Calculated properties

r2SCAN+rVV10 run on Ta2SiTe4 (space group P21/c) finished: modulus of rigidity (G) = 26 GPa, elastic modulus (E) = 65 GPa
r2SCAN run on K7BaHfNb7O24 (space group R3m, #160) finished: modulus of rigidity (G) = 69 GPa, elastic modulus (E) = 176 GPa
r2SCAN run on wurtzite-derived Mg2SbN3 (space group Cmc21) finished: modulus of rigidity (G) = 65 GPa, elastic modulus (E) = 165 GPa
r2SCAN+U run on K2FeGeO4 (space group I-4, #82) finished: modulus of rigidity (G) = 30 GPa, elastic modulus (E) = 78 GPa
r2SCAN+rVV10 run on PbBi3Sb6 (space group R3m, #160) finished: modulus of rigidity (G) = 14 GPa, elastic modulus (E) = 37 GPa
r2SCAN run on LiAlSi2As4 (space group I-4) finished: modulus of rigidity (G) = 39 GPa, elastic modulus (E) = 97 GPa
r2SCAN run on LaOs2B2 (space group Fddd, #70) finished: modulus of rigidity (G) = 67 GPa, elastic modulus (E) = 180 GPa
r2SCAN run on Ba3C6F5 (space group P3m1, #156) finished: modulus of rigidity (G) = 46 GPa, elastic modulus (E) = 118 GPa
r2SCAN run on Pt3B2 (space group R-3c, #167) finished: modulus of rigidity (G) = 83 GPa, elastic modulus (E) = 225 GPa
r2SCAN+rVV10 run on chalcopyrite silver indium telluride finished: modulus of rigidity (G) = 14 GPa, elastic modulus (E) = 37 GPa
r2SCAN run on ScVC2 (space group P-6m2, #187) finished: modulus of rigidity (G) = 146 GPa, elastic modulus (E) = 355 GPa
r2SCAN+rVV10 run on TaSb3O8 (space group P-1, #2) finished: modulus of rigidity (G) = 75 GPa, elastic modulus (E) = 178 GPa
r2SCAN run on YHf2N2 (space group R-3m, #166) finished: modulus of rigidity (G) = 127 GPa, elastic modulus (E) = 310 GPa
r2SCAN+rVV10 run on IrPdIn2 (space group P4/mmm, #123) finished: modulus of rigidity (G) = 62 GPa, elastic modulus (E) = 167 GPa
r2SCAN run on Co10Al3B8 (space group Immm, #71) finished: modulus of rigidity (G) = 138 GPa, elastic modulus (E) = 347 GPa
PBEsol run on Ti2TaVC4 (space group P6_3/mmc, #194) finished: modulus of rigidity (G) = 216 GPa, elastic modulus (E) = 522 GPa
r2SCAN run on Sc2VC2N (space group P6_3/mmc, #194) finished: modulus of rigidity (G) = 149 GPa, elastic modulus (E) = 362 GPa
r2SCAN run on Ca3Al2Ge3O12 (space group I4_1/acd, #142) finished: modulus of rigidity (G) = 95 GPa, elastic modulus (E) = 239 GPa
r2SCAN+rVV10 run on In5Te6 (space group C2/m, #12) finished: modulus of rigidity (G) = 23 GPa, elastic modulus (E) = 59 GPa
r2SCAN run on Ti2NbCN2 (space group P-3m1, #164) finished: modulus of rigidity (G) = 202 GPa, elastic modulus (E) = 494 GPa
r2SCAN run on YMnAsO6 (space group P312, #149) finished: modulus of rigidity (G) = 88 GPa, elastic modulus (E) = 228 GPa
r2SCAN+rVV10 run on NbTe3 (space group Cmcm, #63) finished: modulus of rigidity (G) = 27 GPa, elastic modulus (E) = 67 GPa
r2SCAN+U run on TiV2O6 (space group Cm, #8) finished: modulus of rigidity (G) = 79 GPa, elastic modulus (E) = 202 GPa
r2SCAN run on ScZr2N3F2 (space group Cmcm, #63) finished: modulus of rigidity (G) = 56 GPa, elastic modulus (E) = 147 GPa
r2SCAN run on Mg3Zr12N16 (space group R-3m, #166) finished: modulus of rigidity (G) = 170 GPa, elastic modulus (E) = 413 GPa
PBEsol run on LaNiO3 (space group R-3c, #167) finished: modulus of rigidity (G) = 35 GPa, elastic modulus (E) = 98 GPa
r2SCAN run on CsRbPbSnBi2 (space group P2_12_12_1, #19) finished: modulus of rigidity (G) = 4 GPa, elastic modulus (E) = 11 GPa
r2SCAN+rVV10 run on ordered In0.75Al0.25N (space group Cm, #8) finished: modulus of rigidity (G) = 67 GPa, elastic modulus (E) = 176 GPa
r2SCAN run on Hf2NiPdGe2 (space group P-4m2, #115) finished: modulus of rigidity (G) = 75 GPa, elastic modulus (E) = 192 GPa
r2SCAN run on CsBaBi (space group Pnma, #62) finished: modulus of rigidity (G) = 7 GPa, elastic modulus (E) = 19 GPa
r2SCAN run on Rb2GeH2 (space group P-1) finished: modulus of rigidity (G) = 3 GPa, elastic modulus (E) = 8 GPa
r2SCAN run on ordered RbIn0.5Al0.5Sn2 (space group P2_1, #4) finished: modulus of rigidity (G) = 26 GPa, elastic modulus (E) = 63 GPa